Computed values

With HSE06, we obtain for ZrAu2Al [Fm-3m] (remark: doubtful: it includes the strain energy of another functional's geometry) a formation energy of -0.58 eV/atom.

With r²SCAN, we obtain for a rhenium dopant on a platinum site in orthorhombic platinum silicide [Pnma] (sublattice concentration 1/16) (remark: doubtful: the k-mesh, or the interpolation on it, may be too coarse) a length of lattice vector a of 5.577 angstrom, a lattice parameter b of 3.583 angstrom and a lattice parameter c of 6.009 angstrom.

With r2SCAN+rVV10, we obtain for an atomically thin sheet of monoclinic Cl<sub>2</sub>O<sub>2</sub>Pb<sub>2</sub>Sr [C2/m] (3-layer) an electron affinity (EA) of 3.24 eV.

With r2SCAN0, we obtain for triclinic CMg<sub>12</sub>Se<sub>11</sub> [P1] (two solute atoms near each other) a calculated electronic gap between occupied and empty levels of 2.843 eV, a cell spin magnetic moment of 4 Bohr magnetons and a largest atomic spin magnetic moment of 1.279 Bohr magnetons.

Calculations on a (10-10) slab of trigonal Br<sub>6</sub>CoCs<sub>2</sub>Sc [P-3m1] (13.1-Å-thick slab) with HSE06 yield a largest atomic spin magnetic moment of 1.961 Bohr magnetons.

With LDA, we obtain for a film with its surfaces parallel to the (010) planes of C<sub>6</sub>NbSc<sub>3</sub>Ta<sub>2</sub> (film thickness ca. 14 Å, Miller–Bravais indices {11-20} in the hexagonal parent, Zr substitution at the outermost Sc positions) a work function φ of 3.82 eV.

With HSE06, we obtain for a neutral silicon vacancy defect in hexagonal Co<sub>5</sub>Si<sub>3</sub> [P6<sub>3</sub>/mcm] (32-atom supercell, Co-rich conditions) (remark: doubtful: it includes the strain energy of another functional's geometry) an E<sub>form</sub> of -0.54 eV.

Calculations on a (100) slab of tetragonal Al<sub>5</sub>Mn<sub>2</sub>Sc [I4/mmm] (9.8-Å-thick slab) with r²SCAN yield a net magnetic moment μ of 0.83 μ_B/atom.

Calculations on a gallium dopant on a germanium site (6-fold site) in monoclinic CuGe<sub>2</sub>Mn<sub>2</sub> [P2/c] (sublattice concentration 1/12) with PBEsol yield a substitution energy of 0.09 eV.

Calculations on a (010) slab of monoclinic C<sub>3</sub>Ti<sub>2</sub>V<sub>2</sub> [C2/m] (7.5-Å-thick slab) with PBEsol yield a work function φ of 3.47 eV.

Calculations on tetragonal AlCaCu [I4/mmm] with MS0 yield a calculated energy band gap of 0.00 eV.

Calculations on a (11-20) slab of rhombohedral SSc<sub>2</sub>Te [R3m] (7.5-Å-thick slab) with r²SCAN yield a work function φ of 3.45 eV.

With r²SCAN, we obtain for a silicon dopant on an arsenic site in tetragonal AsGe<sub>2</sub>La<sub>4</sub> [I-42d] (sublattice concentration 1/4) an electronic density of states near the Fermi level (within about 0.4 eV) of 0.672 states/eV per atom.

With MACE-MPA-0+D3(BJ) (machine-learned potential), we obtain for orthorhombic Cd<sub>2</sub>Mg<sub>2</sub>S<sub>5</sub>Zn [Imm2] an incompressibility of 62 GPa.

Calculations on a (110) slab of monoclinic AuCaInMg [C2/m] (8.2-Å-thick slab) with r²SCAN yield a specific surface energy of 0.97 J/m².

Calculations on an antimony dopant on a gold site in cubic AuH<sub>3</sub>Ti<sub>3</sub> [Pm-3n] (sublattice concentration 1/4) with r2SCAN+SOC yield a substitution energy of 0.24 eV.

With PBEsol, we obtain for a (11-20) slab of hexagonal Ir<sub>3</sub>Zn [P-6m2] (5.4-Å-thick slab) a work function φ of 4.88 eV.

Calculations on a (110) slab of rock salt tin arsenide (12.1-Å-thick slab) with r²SCAN yield a specific surface energy of 0.52 J/m².

Calculations on a (010) slab of monoclinic Ni<sub>2</sub>Pt [C2/m] (7.3-Å-thick slab) with PBEsol yield a specific surface energy of 2.47 J/m².

With HSE06+D3(BJ), we obtain for a neutral Pt-on-Zr antisite in ZrPtSSe3 [Pm] (24-atom cell, from the pure elements) (remark: doubtful: it includes the strain energy of another functional's geometry) an E<sub>form</sub> of 3.44 eV.

Calculations on trigonal InSbSn [P3m1] with rVV10 yield an electronic density of states near the Fermi level (within about 0.4 eV) of 0.404 states/eV per atom.

Calculations on a (001) slab of monoclinic Ba<sub>2</sub>N<sub>3</sub>Nb [C2/c] (6.6-Å-thick slab) with PBEsol+DMFT yield a calculated energy band gap of 2.79 eV.

With PBEsol, we obtain for the (101) surface of Tl2SeCl2Br4 [I4/m] (5.8 Å film) a specific surface energy of 0.04 J/m².

With r2SCAN+SOC, we obtain for a (001) slab of orthorhombic MgPd<sub>2</sub> [Pnma] (12.2-Å-thick slab) a work function φ of 4.09 eV.

With PBEsol, we obtain for hexagonal AlAu<sub>2</sub>Ca [P6<sub>3</sub>/mmc] a stiffness matrix element C33 of 63.64 GPa, a stiffness matrix element C44 of 38.49 GPa and a Poisson's ratio (Voigt–Reuss–Hill average) of 0.290.

With HISS, we obtain for a (11-20) slab of trigonal InIr<sub>2</sub>O<sub>6</sub> [P-31m] (5.1-Å-thick slab) a calculated energy band gap of 0.92 eV.

With LDA, we obtain for Li2BaSrSb2 [P-3m1] (remark: doubtful) an average ε<sub>∞</sub> of 10.64 and an orientationally averaged refractive index in the long-wavelength limit of 3.262.

Calculations on a cobalt dopant on an aluminum site (4-fold site) in brownmillerite dicalcium aluminate (sublattice concentration 1/8) with HSE06 yield a length of lattice vector a of 14.48 angstrom, a lattice parameter b of 5.390 angstrom, a lattice parameter c of 5.235 angstrom, a ⟨d⟩ from the doped site to its 4 NNs of 1.855 angstrom and a relative variation of the volume per atom of 0.616 %.

With HSEsol+SOC, we obtain for cubic MoTiV<sub>2</sub> [F-43m] an electronic density of states near the Fermi level (within about 0.2 eV) of 1.363 states/eV per atom and a Fermi-surface average of v<sub>F</sub> of 4.473 10⁵ m/s.

Calculations on the (11-20) surface of CaPtP [P-6m2] (22.1 Å film) with v2-sregTM yield a calculated energy band gap of 0.00 eV.

Calculations on monoclinic B<sub>8</sub>FeMn [P2/m] with HSE06 yield a mean atomic volume of 7.1 Å³ per atom.

With PET-MAD-S 1.6 (machine-learned potential), we obtain for Y substituting for Ca in CaAgGe2 [Pnma] (1 in 8) a substitution energy of -0.26 eV.